gaseous GeCl3(OSiH3), name: trichloro(siloxy)germane by ωB97M-V//ωB97X-D3(BJ) (remark: not checked against measurements; the ion is at best metastable) => adiabatic ionization energy (AIE) 10.51 eV
gaseous Zn(NEtMe), name: (ethylmethylamido)zinc by PBE0-D3(BJ)//ωB97X-D3(BJ) (remark: not checked against measurements; the ion is at best metastable) => adiabatic ionization energy (AIE) 7.04 eV
gaseous Sb(vinyl)Cl, name: chloro(vinyl)antimony by ωB97M-V//ωB97X-D3(BJ) (remark: not checked against measurements) => adiabatic ionization energy (AIE) 7.79 eV
gaseous AuCl2, name: gold dichloride by r2SCAN-D4//ωB97X-D3(BJ) (remark: not checked against measurements; a ground state's spin is unsure) => adiabatic ionization energy (AIE) 10.45 eV
gaseous CHF2Cl, name: chlorodifluoromethane by r2SCAN-D4//ωB97X-D3(BJ) => adiabatic ionization energy (AIE) 11.76 eV
gaseous Cu(OMe)2, name: dimethoxocopper by PBE0-D3(BJ)//ωB97X-D3(BJ) (remark: not checked against measurements; a ground state's spin is unsure) => adiabatic ionization energy (AIE) 8.62 eV
gaseous InCl2(NHtBu), name: (tert-butylamido)dichloroindium by ωB97M-V//ωB97X-D3(BJ) (remark: not checked against measurements; the ion is at best metastable) => adiabatic ionization energy (AIE) 8.33 eV
gaseous GaF2(NHMe2), name: (dimethylamine)difluorogallium by ωB97M-V//ωB97X-D3(BJ) (remark: not checked against measurements) => adiabatic ionization energy (AIE) 6.80 eV